Relaxed structures from a DFT study of Zn on Ga's site at the Ga core of the 30° Shockley partial in GaSb (F-43m)

They can include metastable forms and reference structures, such as a clean host or a free molecule. Learned potentials proposed many of the starting structures, and made any amorphous part.

The defect in the dipole's cell (Ga287Sb288Zn, charge -1), relaxed in r2SCAN:
576
Lattice="23.1983 -21.2788 1.0439 21.9976 21.2788 -0.9209 0 0 17.3492" pbc="T T T"
Sb 13.517 10.188 -0.394
Ga 31.076 11.064 -0.312
Sb 18.607 6.638 -0.198
Sb 26.132 6.621 -0.164
Ga 21.118 7.513 -0.163
Ga 28.628 7.5 -0.222
Sb 21.087 10.168 -0.177
Sb 28.593 10.153 -0.226
Ga 23.594 11.046 -0.171
Ga 16.047 11.056 -0.246
Sb 16.072 13.715 -0.221
Ga 26.092 14.587 -0.164
Sb 23.711 3.083 -0.079
Ga 18.675 3.986 -0.127
Ga 26.206 3.968 -0.107
Sb 23.592 13.703 -0.133
Ga 18.592 14.598 -0.142
Sb 26.119 17.243 -0.085
Sb 18.662 17.256 -0.055
Ga 21.18 18.151 -0.023
Sb 14.019 -0.48 0.149
Ga 23.831 0.43 0.051
Ga 16.462 0.452 0.057
Ga 14.036 -3.143 0.304
Ga 29.064 -3.1 0.26
Sb 34.24 -3.868 0.416
Ga 11.609 -6.827 0.502
Ga 34.219 -6.552 0.521
Sb 11.628 -4.213 0.509
Sb 9.079 -7.583 0.641
Ga 6.607 -3.131 0.773
Ga 36.807 -3.049 0.909
Sb 6.649 -0.452 0.935
Ga 4.212 0.48 1.048
Sb 44.594 -0.46 1.183
Ga 42.114 0.441 1.24
Sb 4.565 3.122 1.306
Sb 36.946 -0.396 1.399
Ga 7.12 3.991 1.374
Sb 7.18 6.653 1.477
Ga 37.318 4.057 1.626
Sb 37.353 6.696 1.662
Ga 9.717 7.506 1.689
Ga 12.259 11.106 1.749
Sb 12.361 3.047 1.83
Sb 34.835 3.213 1.825
Ga 32.362 7.563 1.8
Sb 32.341 10.202 1.828
Ga 14.867 3.98 1.947
Sb 14.812 6.639 1.86
Sb 29.889 6.631 1.937
Sb 17.314 10.173 1.935
Sb 10.368 -0.673 2.005
Ga 29.953 3.974 2.003
Sb 22.376 6.624 2.015
Ga 17.333 7.517 1.957
Ga 24.879 7.502 2.005
Sb 24.844 10.156 1.994
Ga 27.343 11.035 1.951
Ga 19.829 11.054 1.99
Sb 19.842 13.711 2.029
Sb 27.332 13.687 1.985
Ga 22.351 14.595 2.048
Sb 32.525 -0.44 2.13
Sb 19.944 3.091 2.066
Sb 27.466 3.085 2.066
Ga 22.447 3.97 2.077
Sb 22.405 17.252 2.137
Ga 24.909 18.15 2.114
Sb 25.133 -0.455 2.21
Ga 20.098 0.443 2.241
Ga 27.627 0.431 2.167
Ga 22.763 -17.268 2.35
Sb 17.61 -0.448 2.288
Ga 12.736 0.44 2.262
Sb 20.262 -18.17 2.383
Sb 22.832 -14.612 2.43
Ga 25.342 -13.725 2.44
Ga 22.829 -6.641 2.439
Sb 22.768 -3.987 2.369
Ga 17.753 -3.101 2.394
Ga 25.271 -3.108 2.373
Ga 17.847 -13.71 2.496
Sb 17.852 -11.059 2.522
Sb 25.368 -11.067 2.471
Ga 20.35 -10.177 2.473
Ga 27.884 -10.185 2.517
Sb 20.328 -7.523 2.456
Sb 27.879 -7.526 2.49
Ga 15.313 -6.661 2.536
Sb 15.272 -4.006 2.482
Sb 30.357 -3.978 2.471
Ga 32.874 -3.06 2.516
Ga 30.396 -6.637 2.569
Ga 10.337 -3.262 2.615
Sb 32.943 -11.093 2.681
Ga 12.849 -10.221 2.663
Sb 12.834 -7.579 2.695
Sb 35.48 -7.495 2.731
Ga 34.823 0.694 2.655
Ga 7.826 -6.714 2.827
Sb 7.842 -4.071 2.887
Ga 38.016 -6.65 2.979
Ga 8.11 0.454 2.994
Sb 38.066 -3.99 3.072
Ga 40.615 -3.131 3.167
Sb 3.049 -0.459 3.221
Ga 0.573 0.453 3.287
Sb 40.889 -0.474 3.402
Ga 38.419 0.386 3.503
Sb 8.432 3.07 3.529
Sb 38.538 3.081 3.736
Ga 36.111 7.559 3.85
Ga 10.998 3.888 3.921
Sb 10.996 6.579 3.892
Sb 13.518 10.184 3.948
Ga 33.63 4.165 3.985
Sb 33.591 6.774 3.981
Ga 13.517 7.506 4.003
Ga 31.094 11.054 4.022
Sb 18.602 6.627 4.141
Ga 28.638 7.513 4.112
Sb 28.599 10.165 4.11
Ga 16.043 11.063 4.09
Sb 16.06 13.727 4.122
Sb 16.152 3.092 4.16
Sb 31.212 3.086 4.157
Ga 18.669 3.973 4.215
Ga 26.208 3.967 4.229
Sb 26.143 6.623 4.171
Ga 21.113 7.508 4.176
Sb 21.089 10.164 4.16
Ga 23.596 11.048 4.167
Sb 23.606 13.705 4.203
Ga 18.585 14.597 4.201
Ga 26.109 14.593 4.172
Sb 26.16 17.253 4.249
Ga 31.284 0.403 4.31
Sb 23.716 3.086 4.256
Sb 18.64 17.255 4.298
Ga 21.158 18.149 4.32
Sb 21.395 -0.45 4.395
Sb 28.81 -0.458 4.391
Ga 16.294 0.448 4.426
Ga 23.882 0.435 4.372
Sb 23.997 -18.162 4.512
Ga 26.518 -17.261 4.527
Ga 21.507 -3.103 4.527
Sb 13.792 -0.475 4.544
Ga 19.02 -17.276 4.572
Sb 19.082 -14.617 4.645
Sb 26.594 -14.604 4.613
Ga 21.581 -13.726 4.608
Sb 21.598 -11.068 4.639
Ga 24.104 -10.184 4.636
Sb 24.088 -7.528 4.617
Ga 26.6 -6.651 4.643
Ga 19.074 -6.644 4.626
Sb 19.016 -3.991 4.56
Sb 26.545 -3.996 4.564
Ga 14.009 -3.124 4.645
Ga 29.055 -3.104 4.605
Ga 29.118 -13.722 4.679
Sb 29.157 -11.058 4.7
Ga 16.604 -10.182 4.702
Sb 16.581 -7.533 4.69
Sb 14.118 -11.086 4.798
Ga 31.684 -10.174 4.823
Sb 31.7 -7.498 4.766
Ga 11.546 -6.651 4.848
Sb 34.249 -3.878 4.764
Ga 34.225 -6.563 4.864
Sb 11.522 -3.98 4.862
Sb 9.072 -7.576 4.979
Ga 6.67 -3.143 5.104
Ga 36.823 -3.085 5.245
Sb 6.916 -0.476 5.211
Ga 34.902 0.693 5.17
Ga 4.414 0.453 5.338
Sb 44.508 -0.46 5.556
Ga 42.026 0.443 5.639
Sb 4.593 3.111 5.632
Sb 37.186 -0.466 5.695
Ga 7.135 3.983 5.693
Sb 7.191 6.647 5.802
Ga 37.346 4.054 5.922
Sb 37.363 6.693 5.994
Ga 9.723 7.504 6.021
Sb 34.875 3.193 6.076
Ga 12.258 11.106 6.089
Sb 12.321 3.029 6.187
Sb 14.799 6.622 6.204
Ga 32.356 7.571 6.184
Sb 32.34 10.208 6.187
Ga 14.848 3.956 6.293
Ga 29.944 3.978 6.306
Sb 29.882 6.635 6.277
Ga 17.323 7.506 6.292
Ga 24.881 7.501 6.338
Sb 17.311 10.165 6.266
Sb 24.843 10.154 6.331
Ga 19.828 11.047 6.325
Ga 27.341 11.031 6.291
Sb 27.327 13.681 6.33
Sb 32.75 -0.383 6.414
Sb 19.95 3.091 6.402
Sb 27.459 3.085 6.406
Ga 22.451 3.971 6.414
Sb 22.379 6.624 6.35
Sb 19.846 13.704 6.361
Ga 22.356 14.593 6.378
Ga 24.919 18.155 6.436
Ga 20.125 0.443 6.538
Sb 22.414 17.251 6.461
Sb 17.644 -0.453 6.558
Sb 25.098 -0.459 6.576
Ga 27.579 0.43 6.552
Sb 20.245 -18.168 6.728
Ga 22.752 -17.267 6.693
Sb 22.764 -3.99 6.71
Ga 17.755 -3.106 6.718
Ga 25.266 -3.111 6.711
Sb 22.825 -14.61 6.77
Ga 17.854 -13.708 6.829
Ga 25.335 -13.717 6.781
Sb 25.369 -11.06 6.809
Ga 20.35 -10.177 6.813
Sb 20.325 -7.524 6.799
Sb 27.888 -7.516 6.827
Ga 22.826 -6.643 6.78
Sb 15.275 -4.011 6.802
Sb 30.379 -3.956 6.806
Ga 12.568 0.424 6.763
Sb 17.853 -11.058 6.862
Ga 27.886 -10.177 6.857
Ga 15.319 -6.664 6.861
Ga 30.409 -6.622 6.907
Ga 32.901 -3.021 6.858
Sb 32.944 -11.095 7.019
Ga 12.848 -10.223 6.964
Sb 12.838 -7.583 6.959
Sb 35.473 -7.496 7.081
Ga 10.306 -3.258 7.141
Ga 7.819 -6.725 7.172
Ga 38.007 -6.648 7.334
Sb 7.818 -4.085 7.262
Sb 38.042 -3.986 7.437
Ga 40.586 -3.121 7.522
Sb 3.105 -0.452 7.481
Ga 7.937 0.48 7.5
Ga 0.626 0.453 7.567
Sb 10.29 -0.665 7.753
Sb 40.762 -0.454 7.802
Sb 8.393 3.092 7.886
Ga 38.27 0.473 7.961
Sb 38.509 3.136 8.09
Sb 10.985 6.585 8.234
Ga 36.109 7.563 8.183
Ga 10.976 3.9 8.271
Ga 33.647 4.001 8.301
Sb 33.626 6.661 8.305
Ga 13.51 7.509 8.341
Sb 13.517 10.184 8.286
Sb 28.593 10.153 8.449
Ga 16.046 11.053 8.422
Ga 31.075 11.065 8.362
Sb 16.171 3.09 8.496
Sb 31.179 3.112 8.485
Ga 18.674 3.986 8.549
Sb 18.607 6.639 8.478
Sb 26.132 6.621 8.511
Ga 21.118 7.513 8.512
Ga 28.627 7.501 8.453
Sb 21.087 10.168 8.5
Ga 23.593 11.047 8.504
Sb 16.072 13.711 8.453
Sb 23.592 13.703 8.543
Ga 18.592 14.597 8.529
Ga 26.092 14.587 8.512
Ga 31.417 0.467 8.567
Sb 23.711 3.082 8.596
Ga 26.205 3.968 8.569
Sb 26.12 17.243 8.592
Sb 18.66 17.254 8.623
Ga 21.178 18.149 8.646
Sb 21.341 -0.451 8.746
Sb 28.917 -0.449 8.689
Ga 23.831 0.43 8.726
Ga 16.463 0.453 8.732
Sb 24.008 -18.163 8.841
Sb 14.019 -0.48 8.824
Ga 19.015 -17.273 8.92
Ga 26.528 -17.264 8.852
Sb 26.599 -14.607 8.941
Ga 21.577 -13.726 8.949
Sb 19.002 -3.988 8.9
Sb 26.55 -3.987 8.896
Ga 21.496 -3.103 8.866
Ga 29.061 -3.101 8.935
Sb 19.076 -14.614 8.987
Ga 29.125 -13.733 9.009
Sb 21.6 -11.068 8.977
Sb 29.158 -11.067 9.036
Ga 16.592 -10.186 9.04
Ga 24.106 -10.182 8.975
Sb 16.565 -7.533 9.031
Sb 24.094 -7.525 8.953
Ga 19.06 -6.643 8.965
Ga 26.605 -6.644 8.978
Ga 14.037 -3.142 8.979
Sb 14.095 -11.066 9.133
Sb 31.695 -7.5 9.106
Sb 34.231 -3.872 9.117
Ga 31.682 -10.176 9.16
Ga 11.609 -6.826 9.177
Ga 34.216 -6.556 9.213
Sb 11.628 -4.213 9.184
Sb 9.079 -7.582 9.316
Ga 6.607 -3.131 9.449
Ga 36.796 -3.061 9.624
Sb 6.649 -0.452 9.61
Ga 4.211 0.479 9.723
Sb 44.59 -0.461 9.859
Ga 42.109 0.437 9.934
Sb 4.565 3.121 9.981
Ga 7.12 3.991 10.049
Sb 36.947 -0.408 10.105
Sb 7.179 6.652 10.152
Ga 37.317 4.052 10.302
Sb 37.352 6.692 10.334
Ga 9.716 7.506 10.364
Ga 12.257 11.112 10.426
Sb 12.361 3.048 10.505
Sb 34.834 3.206 10.502
Sb 14.812 6.64 10.536
Ga 32.363 7.563 10.473
Sb 32.342 10.202 10.501
Ga 14.867 3.981 10.622
Sb 29.889 6.631 10.611
Ga 17.331 7.522 10.631
Sb 17.31 10.18 10.61
Ga 27.342 11.036 10.626
Sb 10.368 -0.672 10.68
Sb 19.944 3.092 10.741
Sb 27.467 3.084 10.74
Ga 29.953 3.974 10.68
Sb 22.376 6.625 10.69
Ga 24.878 7.503 10.681
Sb 24.843 10.157 10.669
Ga 19.826 11.058 10.665
Sb 19.836 13.715 10.706
Sb 27.332 13.687 10.66
Ga 22.346 14.597 10.722
Sb 32.529 -0.454 10.813
Ga 27.629 0.429 10.843
Ga 22.447 3.971 10.752
Sb 22.398 17.253 10.812
Ga 24.904 18.15 10.789
Sb 25.134 -0.456 10.884
Ga 12.736 0.441 10.937
Ga 20.099 0.443 10.916
Ga 22.76 -17.27 11.025
Sb 22.769 -3.988 11.043
Ga 25.272 -3.108 11.046
Sb 17.61 -0.448 10.962
Sb 20.259 -18.172 11.061
Sb 22.83 -14.614 11.105
Ga 25.34 -13.727 11.115
Sb 25.366 -11.069 11.146
Ga 20.349 -10.177 11.148
Sb 20.328 -7.524 11.13
Ga 22.829 -6.642 11.113
Sb 30.344 -3.982 11.141
Ga 17.754 -3.101 11.069
Ga 17.846 -13.711 11.171
Sb 17.852 -11.06 11.196
Ga 27.88 -10.188 11.192
Sb 27.874 -7.53 11.164
Ga 15.313 -6.661 11.211
Ga 30.389 -6.64 11.247
Sb 15.273 -4.006 11.157
Ga 32.859 -3.08 11.229
Ga 12.849 -10.221 11.336
Ga 10.337 -3.262 11.29
Sb 32.942 -11.094 11.358
Sb 12.834 -7.578 11.369
Sb 35.482 -7.492 11.417
Ga 34.82 0.692 11.355
Ga 7.825 -6.714 11.502
Ga 38.02 -6.627 11.642
Sb 7.842 -4.071 11.563
Ga 8.11 0.455 11.669
Sb 38.038 -3.99 11.78
Ga 40.577 -3.146 11.833
Sb 3.047 -0.46 11.896
Ga 0.571 0.45 11.963
Sb 40.876 -0.485 12.082
Ga 38.409 0.39 12.225
Sb 8.432 3.07 12.204
Sb 38.541 3.086 12.411
Ga 36.112 7.559 12.523
Ga 10.998 3.89 12.596
Sb 10.996 6.58 12.566
Sb 13.518 10.188 12.623
Ga 33.63 4.168 12.658
Sb 33.591 6.776 12.653
Ga 13.516 7.511 12.678
Ga 31.094 11.053 12.696
Sb 16.152 3.093 12.835
Sb 31.213 3.086 12.831
Sb 18.6 6.631 12.816
Sb 26.143 6.622 12.845
Ga 28.638 7.514 12.786
Sb 21.086 10.167 12.835
Sb 28.599 10.166 12.784
Ga 23.594 11.05 12.841
Ga 16.04 11.078 12.765
Sb 16.049 13.74 12.798
Ga 26.106 14.593 12.847
Sb 23.716 3.086 12.931
Ga 18.668 3.976 12.889
Ga 26.209 3.967 12.904
Ga 21.112 7.511 12.851
Sb 23.602 13.707 12.877
Ga 18.573 14.606 12.876
Sb 26.156 17.253 12.924
Ga 23.883 0.435 13.046
Ga 31.289 0.403 12.987
Sb 18.623 17.263 12.972
Ga 21.143 18.147 12.993
Sb 21.395 -0.45 13.07
Sb 28.814 -0.459 13.066
Ga 16.294 0.448 13.101
Sb 23.995 -18.164 13.187
Ga 19.019 -17.271 13.249
Ga 26.515 -17.263 13.201
Sb 19.018 -3.991 13.235
Sb 26.542 -3.996 13.238
Ga 21.509 -3.103 13.202
Sb 13.793 -0.474 13.219
Sb 19.083 -14.614 13.321
Sb 26.591 -14.607 13.288
Ga 21.581 -13.724 13.283
Sb 21.598 -11.066 13.314
Ga 24.104 -10.183 13.311
Sb 24.087 -7.528 13.292
Ga 26.598 -6.651 13.318
Ga 19.075 -6.644 13.3
Ga 14.009 -3.124 13.32
Ga 29.051 -3.106 13.278
Ga 29.115 -13.725 13.354
Sb 29.153 -11.063 13.375
Ga 16.604 -10.181 13.376
Sb 16.582 -7.532 13.365
Sb 31.696 -7.506 13.438
Sb 34.266 -3.866 13.421
Sb 14.119 -11.086 13.47
Ga 31.677 -10.177 13.498
Ga 11.547 -6.651 13.523
Ga 34.203 -6.532 13.531
Sb 11.523 -3.98 13.537
Sb 9.072 -7.577 13.653
Ga 6.667 -3.143 13.779
Zn 36.797 -3.083 13.917
Sb 6.916 -0.476 13.886
Ga 34.933 0.7 13.87
Ga 4.414 0.452 14.013
Sb 44.505 -0.462 14.231
Ga 42.022 0.434 14.314
Sb 4.593 3.11 14.307
Sb 37.181 -0.498 14.39
Ga 7.135 3.984 14.367
Sb 7.191 6.648 14.476
Ga 37.347 4.06 14.595
Sb 37.363 6.698 14.668
Ga 9.723 7.508 14.695
Sb 34.873 3.204 14.75
Ga 12.257 11.122 14.76
Sb 12.321 3.029 14.862
Sb 14.799 6.624 14.878
Ga 32.356 7.571 14.857
Sb 17.307 10.172 14.941
Sb 32.34 10.209 14.861
Ga 14.848 3.958 14.967
Ga 29.944 3.979 14.978
Sb 22.379 6.625 15.024
Sb 29.883 6.635 14.95
Ga 17.322 7.512 14.967
Ga 24.881 7.502 15.012
Sb 24.842 10.155 15.005
Ga 27.341 11.031 14.965
Ga 19.825 11.051 15
Sb 19.841 13.708 15.034
Sb 27.326 13.681 15.004
Sb 32.758 -0.384 15.084
Sb 19.95 3.092 15.076
Sb 27.46 3.084 15.08
Ga 22.451 3.971 15.088
Ga 22.351 14.595 15.054
Sb 22.408 17.253 15.135
Ga 24.914 18.155 15.111
Sb 17.645 -0.453 15.233
Ga 20.125 0.443 15.211
Ga 27.58 0.429 15.224
Sb 25.099 -0.459 15.251
Sb 20.243 -18.173 15.402
Ga 22.748 -17.269 15.368
Sb 22.824 -14.611 15.445
Sb 22.765 -3.989 15.386
Ga 17.756 -3.106 15.393
Ga 25.267 -3.11 15.387
Ga 12.568 0.425 15.438
Ga 17.854 -13.704 15.503
Ga 25.334 -13.718 15.455
Sb 17.854 -11.055 15.536
Sb 25.367 -11.06 15.484
Ga 20.351 -10.175 15.488
Ga 27.885 -10.178 15.531
Sb 20.325 -7.522 15.474
Sb 27.886 -7.517 15.502
Ga 15.32 -6.664 15.536
Ga 22.827 -6.643 15.455
Sb 15.276 -4.011 15.476
Sb 30.372 -3.956 15.481
Ga 32.895 -3.032 15.492
Ga 12.849 -10.224 15.638
Sb 12.838 -7.584 15.634
Ga 30.407 -6.621 15.576
Sb 32.946 -11.092 15.692
Sb 35.479 -7.481 15.739
Ga 7.819 -6.726 15.846
Ga 10.306 -3.258 15.815
Sb 7.817 -4.086 15.935
Ga 38.011 -6.612 16.019
Sb 38.03 -3.962 16.076
Ga 40.56 -3.128 16.207
Sb 3.105 -0.453 16.156
Ga 0.627 0.453 16.239
Ga 7.937 0.48 16.175
Sb 10.29 -0.666 16.427
Sb 40.752 -0.455 16.476
Ga 38.263 0.502 16.59
Sb 8.393 3.093 16.56
Sb 38.513 3.153 16.767
Ga 10.976 3.901 16.946
Sb 10.985 6.586 16.908
Ga 36.11 7.564 16.857
Ga 33.645 4.007 16.972
Sb 33.626 6.665 16.982
Ga 13.51 7.511 17.015
Ga 31.415 0.467 17.222
Sb 16.171 3.09 17.17
Sb 31.18 3.114 17.158
Sb 21.341 -0.451 17.421
Sb 28.917 -0.449 17.363
Sb 24.008 -18.163 17.514
Ga 26.527 -17.264 17.526
Ga 21.496 -3.103 17.541
Ga 19.018 -17.266 17.592
Sb 26.599 -14.607 17.615
Ga 21.579 -13.722 17.623
Sb 24.096 -7.524 17.629
Ga 19.06 -6.642 17.64
Sb 19.002 -3.987 17.575
Sb 26.551 -3.986 17.576
Sb 19.079 -14.608 17.66
Ga 29.125 -13.732 17.683
Sb 21.602 -11.065 17.652
Sb 29.159 -11.066 17.709
Ga 16.592 -10.185 17.714
Ga 24.108 -10.18 17.65
Sb 16.566 -7.533 17.706
Ga 26.607 -6.643 17.653
Sb 14.095 -11.065 17.809
Ga 31.683 -10.174 17.831
Sb 31.697 -7.497 17.776
